Computed values

[PW6B95-D3(BJ)//ωB97X-D3(BJ)] the gas-phase oxidative addition Rh(C2H4)(acac) + SiH2Cl2 → RhH(SiHCl2)(C2H4)(acac), acac: acetylacetonate (remark: the same calculation in ωB97M-V missed its lab check on transition metals' reaction enthalpies; the bond is only partly broken in the product): ΔH_rxn at 298 K = -171.2 kJ/mol
[ωB97M-V/SMD//B3LYP-D4 with no outer waters] [RuO2F(OH)2]⁻ in aqueous solution, trigonal-bipyramidal geometry, singlet state (remark: a closed shell was kept, though an open one is lower): WBO(Ru–F) = 0.30, Wiberg bond order between Ru and the oxo ligand = 1.46, lowest Ru–OH Wiberg bond index = 0.59, highest Wiberg bond index (WBI) between Ru and a hydroxide ligand = 0.68
[harmonic transition-state theory on r2SCAN+rVV10//rev-vdW-DF2] the reaction NHN* → N2* + H* on Rh(111) (remark: the same calculation in rev-vdW-DF2 missed its lab check on barriers; the saddle is mainly another motion than the bond's breaking; the slab's lower magnetic state isn't used): log10 kf(200 °C) in s⁻¹ = 5.9, log10 kf(300 °C) in s⁻¹ = 7.3, log10 kf(400 °C) in s⁻¹ = 8.3, log10 of the reverse reaction rate per site in s⁻¹ at unit coverages and 300 °C = -4.7
[rev-vdW-DF2] the reaction CH2C(CH)O* → CHC(CH)O* + H* on Ru(10-15) (remark: this method missed its lab check): activation energy (Ea) relative to the adsorbed reactant state = 0.75 eV
[r2SCAN+rVV10] HfO2:Sr (3.12 cat%) in the monoclinic P21/c phase with compensating V_O on 1.56% of sites, lattice-matched to the polar phase's (001) plane under -3% biaxial strain, own minimum-energy orientation, cation disorder from a single Hf31SrO63 SQS: average Born effective charge of Sr = 2.71 e, average Born effective charge of Hf = 5.13 e, average Born effective charge of O = -2.57 e
[PBE0-D3(BJ) on r2SCAN+rVV10 geometries] HfSiO4 in the amorphous state, reaction Si-O + H2 → Si-H + H-O of one molecule with one Si-O bond, at a representative 1.65 Å Si–O bond, with the attacked Si coordinated by 4 O, and the leaving O by 1 Si and 2 Hf at 95° and 127° to that bond (remark: the same calculation in r2SCAN+rVV10 missed its lab check on reaction energies; a learned potential made the glass; other bonds change too; the search is unsure in glasses with a metal): reaction energy ΔE referenced to the isolated molecule and the bare glass, negative if favorable = 1.30 eV
[a collision-limit estimate on ωB97M-V//PBE0-D3(BJ)] gas-phase reaction ZnH(iPr) → ZnH + iPr (remark: not checked against measurements): upper-limit estimate of log10(k∞ / s⁻¹) at T = 200 °C = -10.3, upper-limit estimate of log10(k∞ / s⁻¹) at T = 300 °C = -5.4, upper-limit estimate of log10(k∞ / s⁻¹) at T = 400 °C = -1.9
[B3LYP-D4/C-PCM] Si-O bond breaking by H3PO4 (aqueous, SiO_xN_y cluster model Si(NH2)(OH)2-OSiH3), explicit solvation by 3 further H2O, 1 mol dm⁻³ etchant, by an associative mechanism (remark: this method missed its lab check; probably overstates the barrier, as another protonated group would leave first): G(top) − G(bottom) at 25 °C for the two points that set the ωB97M-V barrier = 52.9 kJ/mol
[CCSD(T)//ωB97X-D3(BJ)] the gas-phase dissociation InH2Br → InH2 + Br (remark: not checked against measurements): bond cleavage energy at 0 K = 3.66 eV
[r2SCAN molecular dynamics] bare α-Al2O3(0001), recoil ejection of O from the surface, kick 25° from the outward normal at a random open azimuth to the O atom, which has 3 O-Al bonds to the surface and lies 0.14 Å below the highest atom, 1.37 nm² cell at 0 K (remark: not checked against measurements): threshold recoil energy = 13.7 eV, threshold recoil energy / frozen-atom removal energy = 1.46
[HSE06 (relaxed in HSE06)] interstitial O in amorphous In-Ga oxide (In:Ga = 1:5), at a site where it rests at charge 0 as a peroxide ion, with O bonded to Ga at 1.88 Å, In at 2.13 Å, and O bonded to Ga at 1.86 Å (remark: a learned potential made the glass; not checked against measurements, and a related check on crystals missed; one site in one model; includes a lasting rearrangement of the glass): transition level ε(-/2-) measured down from the CBM = 1.73 eV, transition level ε(0/2-) measured from the VBM = 1.83 eV, transition level ε(-/2-) measured from the VBM = 1.43 eV
[transition-state theory on r2SCAN+rVV10] a-Ta2O5 with a surface OH coverage of 4.7 per nm², reaction [C4H9S]* + MoCl5 → Cl* + [C4H9S]MoCl4 at a full inhibitor layer of butanethiol (bound by BuSH + OH* → C4H9S* + H2O; 3.1 per nm²), surface cell area 1.27 nm², p = 10 Pa (remark: not checked against measurements; a higher saddle may lie on the way; from a constrained structure, not a true saddle; one patch of a glass that a learned potential made; the products lie above the transition state; the slab has a lower form; with estimated vibrations): Arrhenius activation energy for reaction from the adsorbed state (400 °C) = 0.26 eV, log10 of the prefactor of the reaction from the adsorbed state in s⁻¹ at 400 °C = 13.2, log10(k/s⁻¹) from the adsorbed state at 400 °C = 11.3
[RPBE on r2SCAN+rVV10 geometries] single Ti atom on freestanding monolayer h-BN with one N vacancy (remark: the same calculation in r2SCAN+rVV10 missed its lab check; a lower state that displaces an atom of the sheet isn't counted): E_bind at the most favourable binding site, free-atom reference, positive when bound = 2.67 eV, energy at the most stable site relative to an adatom on the pristine sheet = -2.30 eV
[rev-vdW-DF2//r2SCAN+rVV10] a-HfO2 with a surface OH coverage of 6.7 per nm², reaction O-H* + Hf(MeCp)2Me2 → O-Hf(MeCp)2Me* + CH4 (Hf(MeCp)2Me2 = dimethylbis(methylcyclopentadienyl)hafnium) at a full inhibitor layer of bis(dimethylamino)dimethylsilane (bound by SiMe2(NMe2)2 + H* → SiC4H12N* + C2H7N; 1.7 per nm²), supercell area of 1.19 nm² (remark: not checked against measurements; one patch of a glass that a learned potential made): TS energy relative to separated reactants = 1.31 eV, shift of the transition-state energy by the inhibitor, inhibited less uninhibited surface, each at its best site = 1.59 eV, reaction energy with the products still adsorbed, referenced to the separated reactants = -1.20 eV, reaction energy including product desorption, relative to the separated reactants = -0.99 eV
[r2SCAN+rVV10] Si32P4O74 model of phosphosilicate glass with one phosphorus atom per eight silicon atoms, reaction P-O + HF → P-F + H-O of one molecule with one P-O bond, for cleavage of one 1.58 Å bond selected for a low transition-state energy, where the attacked P has 4 O neighbors and the departing O has 2 P neighbors, with an P–O–P angle of 132° (remark: the glass is a bond-switching model): ZPVE contribution to the reaction energy ΔEr (w.r.t. the gas-phase reactant and guest-free glass) = 0.11 eV
[r²SCAN] InGaZnO4 in a low-density amorphous state at 5.53 g/cm³, Ga atom (neighbours O at 1.81, 1.84, 1.89 and 1.91 Å; nearest metal Ga at 3.01 Å; 6.8 Å from the defect) at an O vacancy holding one H (charge 0; as H on metal; the missing O was bonded to 1 In and 2 Ga; nearest metals Ga at 1.6 Å, In at 2.1 Å, Ga at 2.4 Å, In at 3.5 Å and Zn at 3.5 Å) (remark: a learned potential made the glass; this form is never the stable one in HSE06): s-like net spin within the atom's PAW radius = 0.002 electrons, p-orbital spin population in the atom's PAW sphere = 0.003 electrons, local d spin magnetization in the PAW sphere = 0.002 electrons
[ωB97M-V/C-PCM//B3LYP-D4] aq. reaction forming SiF4 plus Si(OH)(OSiH3)3 from HF plus SiF3(OSi(OSiH3)3), undissociated solutes at 1 mol L⁻¹ in pure water, no explicit solvent molecules (remark: checked against only a few measurements): reaction Gibbs energy ΔrG at 25 °C = -13.8 kJ/mol
[r2SCAN-D4//PBE0-D3(BJ)] gas-phase reaction InBr3(NMe3) → InBr3 + NMe3 (remark: this method missed its lab check): bond dissociation enthalpy, ΔH_298 = 137.0 kJ/mol
[ωB97X-D3(BJ)] gaseous RhH(PF3)4⁻, doublet, anion of: hydridotetrakis(trifluorophosphine)rhodium: max. bond angle P-Rh-P = 121 degrees
[ωB97M-V//ωB97X-D3(BJ)] gas-phase dissociation CF2=CFCH=CH2⁺ → C2F3⁺ + C2H3, parent molecule: 1,1,2-trifluoro-1,3-butadiene (remark: not checked against measurements; a ground state's spin is unsure): dissociation energy D_0 = 6.49 eV
[r2SCAN+rVV10] HfO2:Al (Pca2₁, 18.8% cation-site substitution, 4.69% of O sites vacant for charge balance), stress-free, one Hf26Al6O61 SQS, monodomain, 1 = long axis, 3 = polarization direction with fluorite as the nonpolar reference (remark: not checked against measurements; the polar phase is strongly distorted): elastic modulus C44 = 63 GPa, elastic modulus C55 = 22 GPa, elastic modulus C66 = 82 GPa
[B2GP-PLYP-D3(BJ)//ωB97X-D3(BJ)] the gas-phase dissociative ionization e⁻ + ZnCl2(PMe3) → ZnCl(PMe3)⁺ + Cl + 2 e⁻ (remark: not checked against measurements): Eth (thermochemical, 0 K) = 9.89 eV
[optB88-vdW//rev-vdW-DF2] CCCHCO* → CHCO* + C2* on W(110) (remark: the same calculation in rev-vdW-DF2 missed its lab check): activation energy (Ea) relative to the adsorbed reactant state = 0.82 eV
[HSE06 on r2SCAN geometries] amorphous In-Ga oxide (In:Ga = 3:1), O atom (bonded to 3 In; to 3 In and 1 Ga without the defect; 3.85 Å from the defect) at interstitial H (charge -1; as H on metal; nearest metals In at 1.9 Å, In at 2.0 Å, In at 3.2 Å, In at 3.4 Å and In at 3.5 Å) (remark: such values missed their lab check; a learned potential made the glass; usually not the lowest form at this charge; the sign means little, as η is near 1): ¹⁷O quadrupole coupling constant (C_Q) = 3.78 MHz
[HSE06-D3//r2SCAN+rVV10] SiH2(NHtBu)2 adsorbed on Si0.5Ge0.5(100)-(2×1), with one H on each dimer atom, non-dissociative adsorption, θ = 0.41 nm⁻² (remark: not checked against measurements; one random arrangement of the alloy): adsorption energy (negative if bound) = -0.69 eV
[r²SCAN] amorphous mixed oxide of indium, gallium and zinc in the atomic proportions 10:1:1, O atom (bonded to 2 In and 1 Ga; 2.78 Å from the defect) at interstitial H (charge +1; as a hydroxyl; nearest metals In at 2.6 Å, In at 2.6 Å, In at 3.0 Å, In at 3.1 Å and In at 3.2 Å) (remark: not checked against measurements; a learned potential made the glass; includes a lasting rearrangement of the glass; without the cell's charged background, about 0.2 eV higher per unit of positive charge; with the core hole its sign may differ): initial-state O 1s binding energy relative to the average for oxygen in the defect-free film = 0.37 eV, initial-state O 1s core-level shift (CLS) from the same atom's binding energy in the pristine structure = 0.20 eV
[B3LYP-D4/C-PCM] first intermediate in the aqueous cleavage of the Sb-O bond of Sb(OH)2-OSb(OH)2 (a cluster model of the native oxide of a III-V compound of Sb) by HF with H3O⁺, 3 further explicit waters, etchant at 1 mol/L, its parts already together, associative path; at this point: adduct: length of the Sb–O bond to the leaving group = 2.021 Å, new-bond length d(Sb–F) = 2.131 Å, ∠(new bond, bond to LG) = 87 degrees
[r2SCAN+rVV10//rev-vdW-DF2] the reaction cyclo[CH(SiH3)CHCHCHCH]* → cyclo[CH(SiH2)CHCHCHCH]* + H* on Si-terminated IrSi(011) (axes b < a < c) (remark: not checked against measurements): surface reaction energy ΔE, each adsorbate in its own cell = -1.69 eV
[transition-state theory on ωB97M-V//r2SCAN+rVV10] amorphous SiO2 with 4.1 OH per nm², bis(cyclopentadienyl)ruthenium adsorbed on a full inhibitor layer of butylphosphonic acid (bound by BuPO3H2 + OH* → PC4H10O3* + H2O; 3.4 per nm²), 1.45 nm² cell (remark: not checked against measurements; one patch of a glass that a learned potential made; the slab has a lower form; with estimated vibrations): Arrhenius activation energy of molecular desorption at 250 °C = 0.80 eV, lg(k_des/s⁻¹), molecular desorption, T = 150 °C = 6.7, lg(k_des/s⁻¹), molecular desorption, T = 250 °C = 8.6, lg(k_des/s⁻¹), molecular desorption, T = 350 °C = 9.8
[r2SCAN+rVV10] single-layer In2S3 with an α-In2Se3-type structure, at +2% biaxial strain, in a form with sixfold metals and the middle anion centred (AbCaB), on the polar form's lattice (remark: not checked against measurements): energy relative to the polar form = 101.45 meV per 5-atom cell
[PBEsol on r2SCAN geometries] hexagonal Ti in P63/mmc, Co_i defect (remark: not checked against measurements): solution energy of Co relative to bulk Co = 0.95 eV
[scalar-relativistic r2SCAN] W + Pt system (two neutral atoms in free space), head-on approach along the lowest potential curve found, at the stated c.m. energy (remark: not checked against measurements): r_min(E = 300 eV) = 0.998 Å, r_min(E = 1000 eV) = 0.769 Å, r_min(E = 3000 eV) = 0.584 Å